bare TiN(100), reaction [C5H7O2]* + Hf(NMe2)4 → NMe2* + [C5H7O2]Hf(NMe2)3* (Hf(NMe2)4 = tetrakis(dimethylamido)hafnium) at a full inhibitor layer of acetylacetone (enol) (bound by Hacac → C5H7O2* + ½ H2; 3.4 per nm²), 1.78 nm² cell; optB88-vdW//r2SCAN+rVV10 (remark: not checked against measurements; from a constrained structure, not a true saddle); transition-state energy (relative to the separated reactants) 2.88 eV